First-principles data

crystal; space group; functional; remark; ΔEf [eV/atom]
CdGeSe2; P4mm; rVV10; -; -0.09
LiCuH2; P4/mmm; MACE-MPA-0 (machine-learned potential); -; -0.17
KLaTi2O6; P4/mmm; PBEsol; -; -3.17
TiTaWAl9; Fmm2; PET-OMat-S (machine-learned potential); -; -0.30
YSc4N5; I4/m; LDA; doubtful: it includes the strain energy of another functional's geometry; -2.24
ScTe; Fm-3m; PET-OMat-S (machine-learned potential); -; -1.10
YLiSi; P-62m; PW91; doubtful: it includes the strain energy of another functional's geometry; -0.63
AuCo2AlO4; C2/m; r2SCAN; doubtful: it includes the strain energy of another functional's geometry; -1.21
ordered InSe0.25S0.75; P3m1; PBEsol; doubtful: it includes the strain energy of another functional's geometry; -0.56
ordered Sn0.125Si0.875; Cm; PBE; doubtful: it includes the strain energy of another functional's geometry; 0.10
HfTiZr2O8; I-42m; r2SCAN; doubtful: it includes the strain energy of another functional's geometry; -3.64
Ga5InP4As2; Cm; PBEsol; -; -0.33
TiWCo4; F-43m; PBEsol; doubtful: it includes the strain energy of another functional's geometry; -0.14
VPt3Se8; P2/m; PBE; doubtful: it includes the strain energy of another functional's geometry; -0.39
Cu3PAs; Cmme; PBE; -; 0.12
BaSnZr2O6; Pmm2; r2SCAN; doubtful: it includes the strain energy of another functional's geometry; -3.14